Simulation summary

compound	symmetry	case	method	remark	result
aluminum diboride (AlB₂)	P6/mmm, No. 191	-1.5% isotropic strain within the (0001) plane	AM05	-	density of states within about 0.2 eV of the Fermi energy 0.123 states/eV per atom
MoReSe₄	P-6m2, No. 187	P = 6 GPa	PBE+D3(BJ)	-	density of states within about 0.2 eV of the Fermi energy 0.459 states/eV per atom
Au2Cu2InSn	I4mm	+3.38% shear strain between [110] and [001]	DFT (r2SCAN)	-	density of states within about 0.2 eV of the Fermi energy 0.290 states/eV per atom; strain energy per atom 2.388 meV atom⁻¹; shearing stress (τ) 1.234 GPa
NiCu3Al4	P4/mmm	+1.5% biaxial strain in the (110) plane	DFT-PBEsol	-	density of states within about 0.2 eV of the Fermi energy 0.248 states/eV per atom; strain energy per atom 4.350 meV atom⁻¹; mean in-plane normal stress in the tension-positive convention 3.725 GPa
NbAlMo	P3m1	-	DFT-PBE	-	density of states within about 0.2 eV of the Fermi energy 0.551 states/eV per atom; average v_F 4.205 10⁵ m/s
AuCu3-type YSn₃	Pm-3m, No. 221	-	DFT (LDA)	doubtful	density of states within about 0.2 eV of the Fermi energy 0.458 states/eV per atom
Ru2MoGe2Si4	Cm	-	DFT-PBEsol	-	density of states within about 0.2 eV of the Fermi energy 0.372 states/eV per atom
NiCu₃	Cmmm, No. 65	-	WC	-	density of states within about 0.2 eV of the Fermi energy 0.515 states/eV per atom; average v_F 5.426 10⁵ m/s
BaFeSnTe₄	I-4, No. 82	-	DFT-PBEsol	doubtful	density of states within about 0.2 eV of the Fermi energy 0.208 states/eV per atom; near-E_F spin polarization -83.38 %
Zr2Al	I4/mcm	-0.8% biaxial strain in the (001) plane	DFT-PBEsol	-	density of states within about 0.2 eV of the Fermi energy 1.077 states/eV per atom; strain energy per atom 0.836 meV atom⁻¹; mean in-plane normal stress in the tension-positive convention -0.853 GPa
Ta₂WMo₂C₅	P3m1, No. 156	-	TPSS	-	density of states within about 0.2 eV of the Fermi energy 0.403 states/eV per atom
RuIrSi4	R-3m	-	SCAN	-	density of states within about 0.2 eV of the Fermi energy 0.530 states/eV per atom
BeCo	Pm-3m, No. 221	-	DFT (r2SCAN)	-	density of states within about 0.2 eV of the Fermi energy 0.866 states/eV per atom; average v_F 3.739 10⁵ m/s; near-E_F spin polarization -63.53 %; maximum local spin moment 0.483 μ_B
WMnB₈	P2/m, No. 10	-	DFT (LDA)	-	density of states within about 0.2 eV of the Fermi energy 0.202 states/eV per atom; near-E_F spin polarization 22.18 %; maximum local spin moment 0.517 μ_B
HfNi2Si2	I4/mmm	+2% biaxial strain in the (001) plane	LDA (VWN)	-	density of states within about 0.2 eV of the Fermi energy 0.480 states/eV per atom
Mo₂GeSi₃	Amm2, No. 38	uniaxial strain ε = +1.6% along [100]	TPSS	-	density of states within about 0.2 eV of the Fermi energy 0.085 states/eV per atom